{"formula": "In2SrF4", "sg": "I4/mmm", "xc": "vdW-DF2", "lowest zone-centre optic mode frequency (negative when imaginary) [cm-1]": 49.51}
{"formula": "hexagonal Mg2Ge", "sg": "P-62m", "xc": "AM05", "remark": "doubtful: it includes the strain energy of another functional's geometry", "energy relative to the Fm-3m phase [meV atom⁻¹]": 20.97}
{"formula": "rhombohedral Ti2SbS", "sg": "R3m", "xc": "optB86b-vdW", "DOS near EF (about ±0.2 eV) [states/eV per atom]": 0.695, "mean Fermi velocity ⟨vF⟩ [10⁵ m/s]": 3.643}
{"formula": "hexagonal BiAuSr", "sg": "P-6m2", "xc": "WC", "calculated bandgap energy [eV]": 0.00}